Calculated properties

Task: estimate the r2SCAN result for Li2Ag2TiS4 (I-42m).
Answer: one-dimensional rms displacement of Li atoms at 298 K 0.165 angstrom, one-dimensional rms displacement of Ag atoms at 298 K 0.171 angstrom, one-dimensional rms displacement of Ti atoms at 298 K 0.096 angstrom and one-dimensional rms displacement of S atoms at 298 K 0.127 angstrom

Q: What does r2SCAN+rVV10 give for Ni(111) bonded to LiTaO$_3$(11$\bar{2}$0) (lithium niobate structure) (remark: this method failed a lab check: a work of adhesion's change between two substrates)?
A: The work of interfacial separation per unit area is 1.26 J/m2, the work of adhesion (capped at twice the metal surface energy) is 1.26 J/m2 and the contact angle (CA) is 119 °.

Q: What does r2SCAN with HSE06 band edges give for interstitial Ba in Cu$_2$BaO$_2$ (I4$_1$/amd, #141) (remark: further charges may be stable)?
A: The (2+/+) CTL above the VBM is 2.49 eV, the (2+/+) CTL below the CBM is 0.09 eV, the (+/0) CTL above the VBM is 2.54 eV and the (+/0) CTL below the CBM is 0.04 eV.

Q: What does HSE06 with a spin-orbit shift give for a vertical Bi$_2$Te$_2$Se/MgPSe$_3$ heterostructure of monolayers?
A: The calculated E$_g$(bottom layer) is 3.039 eV and the calculated E$_g$(top layer) is 0.506 eV.

Q: What does r2SCAN+rVV10 and r2SCAN give for anti-K2NiF4-type Sr$_4$P$_2$O?
A: The polaron effective mass m$_p$* (holes) is 3.0 m_0.

Task: estimate the r2SCAN result for Ta3NbOs2 (Cmmm).
Answer: magnitude of e²qQ/h at the Os site 343 MHz and highest nuclear quadrupole resonance frequency of osmium 172 MHz

Task: estimate the r2SCAN result for Ca11(CN2)2N6 (P42/mnm) (at 300 K).
Answer: median relaxation time of heat-carrying phonons 1.4 ps

Task: estimate the HSE06 with spin–orbit coupling result for electrons in In4Se3 (Pnnm).
Answer: max. power factor/τ (Seebeck magnitude ≥ 100 μV/K, T = 900 K) 32 ×10¹⁰ W/(m K² s)